Compound	Space group	System	Method	⟨δ⟩ relative to NpAl2 [mm/s]
Th3NpN6	R-3, #148	237Np nuclear gamma resonance (NGR) spectrum	r²SCAN	-49
Rb3ThNp3Se8	C2/m, #12	237Np nuclear gamma resonance (NGR) spectrum	r2SCAN+rVV10	24
Rb2GaNp3O12	C2/m, #12	237Np nuclear gamma resonance (NGR) spectrum	r²SCAN	-68
NpCo2	R3m, #160	237Np nuclear gamma resonance (NGR) spectrum	r²SCAN	-22